DFT results

## Pb2SnZr3O9 in P4/mmm
DFT (r2SCAN) results
directionally averaged hole effective mass (harmonic mean): 0.506 m₀

## BiLiO2 in P63/mmc
LDA+U results
directionally averaged hole effective mass (harmonic mean): 1.513 m₀

## C6H8Cl2N2Pd in P2/c, +2% biaxial strain in the (010) plane, other dimensions held
rVV10 results
remark: doubtful
directionally averaged hole effective mass (harmonic mean): 1.225 m₀

## zircon-type VLaO4, uniaxial strain ε = -1% along [100]
DFT-PBEsol results
remark: doubtful
directionally averaged hole effective mass (harmonic mean): 1.450 m₀

## C4H6O2Te2 in P-1
DFT-PBEsol results
directionally averaged hole effective mass (harmonic mean): 1.470 m₀

## SnC in P63mc
DFT-PBEsol results
directionally averaged hole effective mass (harmonic mean): 0.226 m₀

## BiSbO4 in I41/amd, keeping the BiVO4 lattice
MS0 results
directionally averaged hole effective mass (harmonic mean): 0.682 m₀

## HgLi2GeS3Se in Cc
DFT-PBEsol results
remark: doubtful
directionally averaged hole effective mass (harmonic mean): 0.468 m₀

## C13H6S12 in P-1
WC results
directionally averaged hole effective mass (harmonic mean): 1.336 m₀

## orthorhombic antiperovskite Sr3SiO, +6.75% [010]/[001] shear strain
DFT (r2SCAN) results
directionally averaged hole effective mass (harmonic mean): 0.230 m₀
elastic strain energy: 13.07 meV atom⁻¹
stress in shear: 2.376 GPa

## In2CS in P-4m2
AM05 results
directionally averaged hole effective mass (harmonic mean): 0.179 m₀

## C15H7Cl2N4O2 in P21/c
rVV10 results
remark: doubtful: the gap is so narrow that the bands may be inverted
directionally averaged hole effective mass (harmonic mean): 1.034 m₀

## C18H8N4O2 in C2/m, at 0.5 gigapascals
r2SCAN+D3(BJ) results
directionally averaged hole effective mass (harmonic mean): 1.853 m₀

## CaNa2I4 in C2/m
WC results
remark: doubtful
directionally averaged hole effective mass (harmonic mean): 0.952 m₀

## C2H7N3O2 in P-1, at 4 gigapascals
r2SCAN+D3(BJ) results
remark: doubtful
directionally averaged hole effective mass (harmonic mean): 2.650 m₀

## Be3MgSeTe3 in Amm2
GAM results
directionally averaged hole effective mass (harmonic mean): 0.383 m₀

## C6H14P4O4Te2 in P-1
r2SCAN+D3(BJ) results
directionally averaged hole effective mass (harmonic mean): 2.017 m₀

## LiK2Sb in Cmcm
DFT-PBEsol results
directionally averaged hole effective mass (harmonic mean): 1.578 m₀
arithmetic mean of the Voigt and Reuss shear moduli: 9.11 GPa
Hill-averaged Young's modulus: 22.89 GPa
Poisson's ratio from the Hill-averaged bulk and shear moduli: 0.257
longitudinal acoustic velocity (polycrystalline average): 3.344 km s⁻¹

## WSr3S6 in C2/m
DFT-PBEsol results
remark: doubtful: the gap is so narrow that the bands may be inverted
directionally averaged hole effective mass (harmonic mean): 0.412 m₀

## TiGeO4 in Cm
LAK results
directionally averaged hole effective mass (harmonic mean): 4.656 m₀

## Kr in P63/mmc, uniaxial strain ε = +2% along [1-100]
TASK results
remark: doubtful
directionally averaged hole effective mass (harmonic mean): 4.018 m₀

## Mg2GeO4 in I4/mmm, at 16 gigapascals
GLLB-SC results
directionally averaged hole effective mass (harmonic mean): 1.797 m₀

## FrCsMnF5 in Pmmm
DFT (r2SCAN) results
directionally averaged hole effective mass (harmonic mean): 2.759 m₀
arithmetic mean of the Voigt and Reuss shear moduli: 12.99 GPa
Hill-averaged Young's modulus: 32.91 GPa
highest spin magnetic moment among all atomic sites: 3.413 Bohr magnetons
Poisson's ratio from the Hill-averaged bulk and shear moduli: 0.267
longitudinal acoustic velocity (polycrystalline average): 2.942 km s⁻¹

## SO2 in Aea2, at 3 gigapascals
PBEsol+D3(BJ) results
directionally averaged hole effective mass (harmonic mean): 1.566 m₀